DFT results

Si-site Sb in thortveitite (Sc2Si2O7) [C2/m, No. 12] (1/6 substitution) was studied in DFT (PBE), where its lattice constant a equals 6.547 Å, its lattice constant b equals 8.754 Å, its lattice constant c equals 4.803 Å, its mean distance from the doped site to its 4 nearest neighbours equals 1.979 Å and its change in volume per atom equals 3.007 %. A sheet of InGaS2 was studied in PBEsol+D3 (remark: doubtful), where its ionization energy equals 6.49 eV.